DFT results

Within transition-state theory on rev-vdW-DF2//r2SCAN+rVV10 (no better than guessing on published processes), the initial uptake of (1,3-cyclohexadiene)(p-cymene)ruthenium with no inhibitor on clean Pt(111) vs. amorphous SiO2 with 4.1 OH/nm² (precursor partial pressure 10 Pa) (remark: this method missed its lab check on sticking probabilities; first steps on ideal surfaces, not a film's selectivity; one patch of a glass that a learned potential made; the limits are for a further step that takes 1 s or no time; the slab has a lower form; this approach missed its lab check on selectivity; uptake on Pt(111) may be too high; uptake on SiO2 may be too low) is found to have a lower bound on the base-10 logarithm of the uptake rate on Pt(111) relative to SiO2 at 150 °C of 3.1, a lower bound on the base-10 logarithm of the uptake rate on Pt(111) relative to SiO2 at 250 °C of 3.9, a lower bound on the base-10 logarithm of the uptake rate on Pt(111) relative to SiO2 at 350 °C of 4.4, an upper limit of log10(R_Pt(111)/R_SiO2) for uptake at 150 °C of 9.8, an upper limit of log10(R_Pt(111)/R_SiO2) for uptake at 250 °C of 11.8 and an upper limit of log10(R_Pt(111)/R_SiO2) for uptake at 350 °C of 12.4.